When GeSn2 in P3m1 (+4.5% uniaxial strain along [0001], other dimensions held) is calculated with SevenNet-0 (machine-learned potential), the lowest optical phonon frequency at Γ (imaginary shown as negative) is 19.37 cm^-1.

We ran r2SCAN meta-GGA on Al4BNAs4 in R3m, no. 160 and found that its formation enthalpy is -0.38 eV per atom.

When ZrAl2Si in I-4m2 is calculated with DFT (PBEsol), the bulk resistivity at room temperature is 30.4 micro-ohm cm.

We ran DFT (PBEsol) on In5N3As2 in C2, no. 5 and found that its lowest optical phonon frequency at Γ (imaginary shown as negative) is 69.40 cm^-1.

When AgNCO in P21/m, no. 11 is calculated with PBEsol+D3(BJ), the calculated minimum vertical band gap is 3.224 eV.

When Nb4CuSn in I422, no. 97 is calculated with SCAN+rVV10, the mean density of states in a window of roughly ±0.2 eV centred on E_F is 0.740 states/eV per atom.

We ran r2SCAN meta-GGA on InGa4As2P3 in R3m and found that its mean atomic volume is 22.3 A^3/atom.

We ran DFT (PBEsol) on Co5Si in Amm2, no. 38 (remark: doubtful: it relaxed to a cell whose proportions differ from the given one's by over 8%) and found that its mean density of states in a window of roughly ±0.4 eV centred on E_F is 1.218 states/eV per atom, its spin polarization near the Fermi level is -44.96 % and its maximum spin magnetic moment on a single atom is 1.325 Bohr magnetons.

When ordered MgAsS2Br0.5Cl0.5 in Cm, no. 8 is calculated with B3LYP+SOC, the calculated bandgap is 2.46 eV.

We ran DFT (PBEsol) on IrRh3Cu in Cm, no. 8 and found that its incompressibility is 285 GPa.

We ran MACE-MPA-0+D3(BJ) (machine-learned potential) on Sn3ZnO4 in Amm2 (-3% biaxial strain in the (001) plane, other dimensions held) and found that its strain-induced change in total energy is 16.03 meV atom⁻¹ and its avg. in-plane stress (+ = tension) is -5.041 GPa.

When Zr2WNi in P4/mmm, no. 123 is calculated with HSEsol, the lowest optical phonon frequency at Γ (imaginary shown as negative) is 110.2 cm^-1.